First-principles data

MgNi2O4 [I41/a]
functional: r²SCAN+U
thermal pressure coefficient along the a axis at 300 K: 3.1 MPa/K
thermal pressure coefficient along the b axis at 300 K: 3.1 MPa/K
temperature derivative of thermal pressure in the c direction at 300 K: 3.6 MPa/K

C40 tantalum disilicide [P6222, No. 180]
functional: DFT-r2SCAN
thermal pressure coefficient along the a axis at 300 K: 3.9 MPa/K
thermal pressure coefficient along the b axis at 300 K: 3.9 MPa/K
temperature derivative of thermal pressure in the c direction at 300 K: 4.7 MPa/K

tetragonal tantalum nickel phosphide Ta5Ni4P4 [I4/m, No. 87]
functional: DFT-r2SCAN
thermal pressure coefficient along the a axis at 300 K: 5.3 MPa/K
thermal pressure coefficient along the b axis at 300 K: 5.3 MPa/K
temperature derivative of thermal pressure in the c direction at 300 K: 5.8 MPa/K

trigonal zinc sulphide [P3m1, No. 156]
functional: DFT-r2SCAN
thermal pressure coefficient along the a axis at 300 K: 1.7 MPa/K
thermal pressure coefficient along the b axis at 300 K: 1.7 MPa/K
temperature derivative of thermal pressure in the c direction at 300 K: 1.7 MPa/K

tetragonal copper cadmium germanium selenide
functional: DFT-r2SCAN
thermal pressure coefficient along the a axis at 300 K: 1.9 MPa/K
thermal pressure coefficient along the b axis at 300 K: 1.9 MPa/K
temperature derivative of thermal pressure in the c direction at 300 K: 1.7 MPa/K

trigonal strontium iridium phosphide SrIr2P2 [P3221, No. 154]
functional: DFT-r2SCAN
thermal pressure coefficient along the a axis at 300 K: 2.9 MPa/K
thermal pressure coefficient along the b axis at 300 K: 2.9 MPa/K
temperature derivative of thermal pressure in the c direction at 300 K: 2.9 MPa/K

tetragonal ordered ZnTe0.5Se0.5 [I-42d, No. 122]
functional: r²SCAN+rVV10
thermal pressure coefficient along the a axis at 300 K: 1.3 MPa/K
thermal pressure coefficient along the b axis at 300 K: 1.3 MPa/K
temperature derivative of thermal pressure in the c direction at 300 K: 1.4 MPa/K

rutile MgF2 [P42/mnm]
functional: DFT-r2SCAN
thermal pressure coefficient along the a axis at 300 K: 2.7 MPa/K
thermal pressure coefficient along the b axis at 300 K: 2.7 MPa/K
temperature derivative of thermal pressure in the c direction at 300 K: 3.7 MPa/K